Simulation summary

We ran r²SCAN-D4/SMD//B3LYP-D4 with no outer waters on the reaction [TiO(H2O)5]²⁺ + C10H16N2O8 ⇌ [Ti(C10H14N2O8)(H2O)2]²⁺ + 4 H2O in aqueous solution (ligand, in any protonation state: ethylenediaminetetraacetate) (remark: not checked against measurements, and ωB97M-V/SMD's mean absolute error on binding constants is 9.3 log units) and found that its log10 of the equilibrium constant at 25 °C is 10.0. We ran ωB97M-V/SMD//B3LYP-D4 with 12 explicit outer waters on the ligand exchange [Mo(OH)4(H2O)2] + C6H6O2 → [Mo(C6H4O2)(OH)2(H2O)2] + 2 H2O in water (ligand, in any protonation state: catecholate) (remark: not checked against measurements, and ωB97M-V/SMD's mean absolute error on binding constants is 2.5 log units) and found that its log10 of the equilibrium constant at 25 °C is 6.8 and its standard Gibbs energy of reaction at 25 °C is -38.9 kJ/mol. We ran PBE0-D3(BJ)/SMD//B3LYP-D4 with 12 explicit outer waters on the aqueous ligand substitution [Ge(OH)4] + C4H6O5 → [Ge(C4H5O5)(OH)3] + H2O (ligand, in any protonation state: L-malate) (remark: not checked against measurements, and ωB97M-V/SMD's mean absolute error on binding constants is 2.5 log units) and found that its log10 of the equilibrium constant at 25 °C is 0.0. We ran r²SCAN-D4/SMD//B3LYP-D4 with no outer waters on the aqueous equilibrium [NbO(OH)3(H2O)2] + C2H4O2 ⇌ [NbO(C2H3O2)(OH)2(H2O)2] + H2O (ligand, in any protonation state: acetate) (remark: not checked against measurements, and ωB97M-V/SMD's mean absolute error on binding constants is 9.3 log units) and found that its log10 of the equilibrium constant at 25 °C is 2.7. When the ligand exchange [Ta(C5H7O2)(OH)4] + C5H8O2 → [TaO(C5H7O2)2(OH)] + 2 H2O in water (ligand, in any protonation state: acetylacetonate) is calculated with ωB97M-V/SMD//B3LYP-D4 with 12 explicit outer waters (remark: not checked against measurements, and ωB97M-V/SMD's mean absolute error on binding constants is 2.5 log units), the log10 of the equilibrium constant at 25 °C is 1.0 and the standard Gibbs energy of reaction at 25 °C is -5.4 kJ/mol. When the equilibrium [As(C6H4O2)(OH)4]⁻ + C6H6O2 ⇌ [As(C6H4O2)2(OH)2]⁻ + 2 H2O in aqueous solution (ligand, in any protonation state: catecholate) is calculated with r²SCAN-D4/SMD//B3LYP-D4 with 12 explicit outer waters (remark: not checked against measurements, and ωB97M-V/SMD's mean absolute error on binding constants is 2.5 log units), the log10 of the equilibrium constant at 25 °C is 5.0. We ran ωB97M-V/C-PCM//B3LYP-D4 with no outer waters on the equilibrium [Ge(C2O4)(OH)3(H2O)]⁻ + C2H2O4 ⇌ [Ge(C2O4)2(OH)(H2O)]⁻ + 2 H2O in aqueous solution (ligand, in any protonation state: oxalate) (remark: not checked against measurements, and ωB97M-V/SMD's mean absolute error on binding constants is 9.3 log units) and found that its log10 of the equilibrium constant at 25 °C is 8.8. When the exchange reaction C2H2O4 + [MoO2(C2O4)(OH)(H2O)]⁻ ⇌ H2O + [MoO2(C2H2O4)(C2O4)(OH)]⁻ in aq. solution (ligand, in any protonation state: oxalate) is calculated with PBE0-D3(BJ)/SMD//B3LYP-D4 with no outer waters (remark: not checked against measurements, and ωB97M-V/SMD's mean absolute error on binding constants is 9.3 log units), the log10 of the equilibrium constant at 25 °C is -1.6. We ran r²SCAN-D4/SMD//B3LYP-D4 with no outer waters on the aqueous ligand substitution [MoO2(C2HO4)2(H2O)] + C2H2O4 → [MoO2(C2HO4)2(C2H2O4)] + H2O (ligand, in any protonation state: oxalate) (remark: not checked against measurements, and ωB97M-V/SMD's mean absolute error on binding constants is 9.3 log units) and found that its log10 of the equilibrium constant at 25 °C is -4.0. We ran LC-ωPBE-D3(BJ)/SMD//B3LYP-D4 with no outer waters on the aqueous ligand substitution [Sn(C2H3O2)(OH)3(H2O)2] + C2H4O2 → [Sn(C2H3O2)2(OH)2(H2O)2] + H2O (ligand, in any protonation state: acetate) (remark: not checked against measurements, and ωB97M-V/SMD's mean absolute error on binding constants is 9.3 log units) and found that its log10 of the equilibrium constant at 25 °C is 2.2. We ran r²SCAN-D4/SMD//B3LYP-D4 with 12 explicit outer waters on the aqueous equilibrium [MoO2(C6H5O2)2] + C6H6O2 ⇌ [MoO(C6H4O2)(C6H5O2)2] + H2O (ligand, in any protonation state: catecholate) (remark: not checked against measurements, and ωB97M-V/SMD's mean absolute error on binding constants is 2.5 log units) and found that its log10 of the equilibrium constant at 25 °C is -3.9. We ran ωB97M-V/SMD//B3LYP-D4 with no outer waters on the reaction of [WO2(C2HO4)(C2O4)(OH)]²⁻ with C2H2O4 in water to give [WO(C2O4)3]²⁻ plus 2 H2O (ligand, in any protonation state: oxalate) (remark: not checked against measurements, and ωB97M-V/SMD's mean absolute error on binding constants is 9.3 log units) and found that its log10 of the equilibrium constant at 25 °C is 1.6 and its standard Gibbs energy of reaction at 25 °C is -8.9 kJ/mol. When the reaction [TiO(H2O)5]²⁺ + C6H6O3 ⇌ [Ti(C6H5O3)(OH)(H2O)3]²⁺ + 2 H2O in aqueous solution (ligand, in any protonation state: maltolate) is calculated with PBE0-D3(BJ)/SMD//B3LYP-D4 with no outer waters (remark: not checked against measurements, and ωB97M-V/SMD's mean absolute error on binding constants is 9.3 log units), the log10 of the equilibrium constant at 25 °C is 5.0. We ran PBE0-D3(BJ)/SMD//B3LYP-D4 with no outer waters on the exchange reaction HF + [TaOF2(OH)2(H2O)]⁻ ⇌ H2O + [TaOF3(OH)(H2O)]⁻ in aq. solution (remark: not checked against measurements, and ωB97M-V/SMD's mean absolute error on binding constants is 9.3 log units) and found that its log10 of the equilibrium constant at 25 °C is 9.7. We ran ωB97M-V/SMD//B3LYP-D4 with 12 explicit outer waters on the aqueous equilibrium [MoO2(C6H4O2)(OH)(H2O)]⁻ + C6H6O2 ⇌ [MoO2(C6H4O2)(C6H5O2)(H2O)]⁻ + H2O (ligand, in any protonation state: catecholate) (remark: not checked against measurements, and ωB97M-V/SMD's mean absolute error on binding constants is 2.5 log units) and found that its log10 of the equilibrium constant at 25 °C is 2.0 and its standard Gibbs energy of reaction at 25 °C is -11.2 kJ/mol. When the ligand exchange [Mo(OH)4(H2O)2] + C4H6O6 → [Mo(C4H3O6)(OH)(H2O)2] + 3 H2O in water (ligand, in any protonation state: L-tartrate) is calculated with r²SCAN-D4/SMD//B3LYP-D4 with no outer waters (remark: not checked against measurements, and ωB97M-V/SMD's mean absolute error on binding constants is 9.3 log units), the log10 of the equilibrium constant at 25 °C is 12.1.